First-principles data

TiAgZnAl in Pmmm was studied in LDA, where its E_form equals -0.3 eV atom⁻¹. Within SevenNet-0 (machine-learned potential), Sr3Ca3Pt3Ag2Au in #5 is found to have an E_form of -0.7 eV atom⁻¹. Within r²SCAN, LaRuZn in P-6m2 is found to have an E_form of -0.2 eV atom⁻¹. Within r2SCAN+rVV10, ordered BiInS0.5Te2.5 in #160 is found to have an E_form of -0.3 eV atom⁻¹. CoCrN2 in #186 was studied in PET-OMat-S (machine-learned potential), where its E_form equals -0.2 eV atom⁻¹. Within LDA, Ga3B2Sb5 in Imm2 (remark: doubtful: it includes the strain energy of another functional's geometry) is found to have an E_form of 0.2 eV atom⁻¹. Within LDA, CdIn2SiO6 in R-3 (remark: doubtful: it includes the strain energy of another functional's geometry) is found to have an E_form of -2.0 eV atom⁻¹. Zr4GaSi in #97 was studied in MS2 (remark: doubtful: it includes the strain energy of another functional's geometry), where its E_form equals -0.7 eV atom⁻¹. Within r²SCAN, LaTi2PdAu in #107 is found to have an E_form of -0.4 eV atom⁻¹. Ti8CuRuRh2 in #139 was studied in SOGGA11, where its E_form equals -0.5 eV atom⁻¹. LaNiB2 in #38 was studied in GGA-PBEsol, where its E_form equals -0.2 eV atom⁻¹. Within r²SCAN, Zr2TaRu6Sn3 in #65 is found to have an E_form of -0.4 eV atom⁻¹. ZrTi2Mo in #123 was studied in PET-OMat-S (machine-learned potential), where its E_form equals 0.0 eV atom⁻¹. Within vdW-DF3-opt1, Sr2ZnGa3Al4 in #115 is found to have an E_form of -0.4 eV atom⁻¹. Ni3Zn3Ge in #166 was studied in r2SCAN+rVV10, where its E_form equals -0.2 eV atom⁻¹. Within LDA, B5P2AsBi2 in C2 is found to have an E_form of 0.2 eV atom⁻¹. ZrTiCl4F2 in I4/mmm was studied in LDA (remark: doubtful: it includes the strain energy of another functional's geometry), where its E_form equals -2.4 eV atom⁻¹. ordered MgSbS2Br0.5Cl0.5 in #8 was studied in r²SCAN, where its E_form equals -1.1 eV atom⁻¹. CsNa2BN2 in #139 was studied in GGA-PBEsol, where its E_form equals -0.6 eV atom⁻¹. Sr2PtP in Amm2 was studied in PET-OMat-S (machine-learned potential), where its E_form equals -0.9 eV atom⁻¹. Sc4BS3 in #65 was studied in optB88-vdW, where its E_form equals -1.8 eV atom⁻¹. Within r2SCAN+rVV10, ZnAu2F8 in #12 is found to have an E_form of -1.6 eV atom⁻¹. Ba2Ga3Sn in #25 was studied in PET-OMat-S (machine-learned potential), where its E_form equals -0.5 eV atom⁻¹. When HgO (Pnma) is measured, the formation enthalpy is -90.21 kJ/mol (yellow, 298 K). montroydite (HgO) was studied in rev-vdW-DF2, where its E_form equals -0.4 eV atom⁻¹. Within PET-OMat-S (machine-learned potential), PtAuSn4 in #123 is found to have an E_form of -0.3 eV atom⁻¹. BSF in #156 was studied in RPA@r2SCAN, where its E_form equals -1.6 eV atom⁻¹. Within GGA-PBEsol, MgSrAu2Zn2 in #164 is found to have an E_form of -0.5 eV atom⁻¹. Ti2W2Co2CuPt in #69 was studied in LDA, where its E_form equals -0.2 eV atom⁻¹. TiVW2 in #123 was studied in HSE, where its E_form equals 0.0 eV atom⁻¹. ordered Hf0.5Zr0.5NbSi in #107 was studied in PET-MAD-S 1.6 (machine-learned potential), where its E_form equals -0.8 eV atom⁻¹. Within r2SCAN+D3(BJ)-ATM, Ca2MgSi3 in #166 is found to have an E_form of -0.3 eV atom⁻¹. As measured, In2S3 (I41/amd) has a formation enthalpy of -82.8 kcal/mol (Knudsen mass spectrometry). Within RPA@r2SCAN, In2S3 in #166 is found to have an E_form of -0.8 eV atom⁻¹.